At the ωB97M-V/SMD//B3LYP-D4 level, the second transition state (TS2) of Si–Si bond oxidation by the HO2⁻ anion in water, Si(SiH3)F2–SiH3 cluster model of Si (4 further explicit waters, etchant at 1 mol/L, multistep oxidation; at this point: Si-O forms, Si-Si breaks, O-O breaks and H transfer) shows a bond order (Wiberg) of the Si–Si linkage to the departing fragment of 0.64, an IAO partial charge of the central Si of 1.35 e and a net atomic charge of the leaving Si from IAO population analysis of 0.25 e.
According to ωB97M-V/SMD//B3LYP-D4, the second transition state in the aqueous cleavage of the Si-Si bond of Si(OH)F-Si on an edge of a ten-atom cage cut from silicon and capped with H, as on a (100) face (a cluster model of silicon) by HF2⁻ with NH4⁺ (3 further explicit waters, etchant at 1 mol/L, its parts already together, associative path; at this point: Si-Si breaks) has a bond order (Wiberg) of the Si–Si linkage to the departing fragment of 0.13, an IAO partial charge of the central Si of 1.59 e and a net atomic charge of the leaving Si from IAO population analysis of -0.42 e.
According to ωB97M-V/SMD//B3LYP-D4, the second intermediate in the aqueous oxidation of the Si-Si bond of SiH2(OH)-SiH3 (a cluster model of silicon) by H2O2 with HCl (3 further explicit waters, etchant at 1 mol/L, its parts already together, multistep oxidation; at this point: adduct) has a bond order (Wiberg) of the Si–Si linkage to the departing fragment of 0.97, an IAO partial charge of the central Si of 0.81 e and a net atomic charge of the leaving Si from IAO population analysis of 0.36 e.
According to ωB97M-V/SMD//B3LYP-D4, the first transition state in the aqueous cleavage of the Si-Si bond of SiHF2-SiH3 (a cluster model of silicon) by water (helped by NH3) (3 further explicit waters, etchant at 1 mol/L, associative path; at this point: Si-O forms and 2 H transfers) has a bond order (Wiberg) of the Si–Si linkage to the departing fragment of 0.93, an IAO partial charge of the central Si of 1.31 e, a net atomic charge of the leaving Si from IAO population analysis of 0.31 e and a Si-O Wiberg bond order (forming bond) of 0.40.
At the ωB97M-V/SMD//B3LYP-D4 level, the first transition state in the aqueous cleavage of the Si-Si bond of SiF3-SiH(SiH3)2 (a cluster model of silicon) by HF2⁻ (3 further explicit waters, etchant at 1 mol/L, associative path; at this point: Si-F forms and H transfer) shows a bond order (Wiberg) of the Si–Si linkage to the departing fragment of 0.92, an IAO partial charge of the central Si of 1.68 e, a net atomic charge of the leaving Si from IAO population analysis of -0.05 e and a Si-F Wiberg bond order (forming bond) of 0.16.